Calculated properties

* monoclinic FeAlTiO5 (Cm, no. 8): a learned potential, on slabs that it relaxed and DFT didn't ⟨γ⟩_Wulff (MLIP-relaxed slabs, not DFT-relaxed) 1.18 J/m^2, relative area of the predominant {hkl} family on the equilibrium crystal shape (ECS), from MLIP-optimized slabs without DFT reoptimization 34 %, Wulff shape flatness (MLIP-relaxed slabs, no DFT relaxation) 1.09, Wulff shape elongation (MLIP-relaxed slabs, no DFT relaxation) 1.26, ECS sphericity from MLFF-relaxed slabs without DFT relaxation 0.89
* Fe4AlGe (C2/m): r2SCAN magnetic moment per atom 1.67 μB/atom
* CaSiF6 (Fm-3m): r2SCAN clamped-ion dielectric permittivity ε(∞) 1.78, frequency of the softest optical mode at the Brillouin-zone center -34 cm⁻¹, highest phonon frequency at Γ with the non-analytical term correction 836 cm⁻¹
* cubic BaPdO3 (Pm-3m, no. 221): r2SCAN (remark: the magnetic order is undecided) magnetic moment per atom 0.11 μB/atom
* monoclinic HfTeSe4 (P2/m, no. 10): r²SCAN+D4 magnetic moment per atom 0.00 μB/atom
* tetragonal Pt5HgP (P4/mmm, no. 123): RPBE Ead of O using RPBE 0.18 eV
* Ta3C2 (R-3m), (0001) surface, sites: 2: the study of adsorption in the RPA (on RPBE's orbitals and structures) RPA energy of atop CO relative to its most stable non-atop site 0.72 eV
* orthorhombic Pt2Cu (Pnma, no. 62), (102) face: r2SCAN vacuum work function 5.27 eV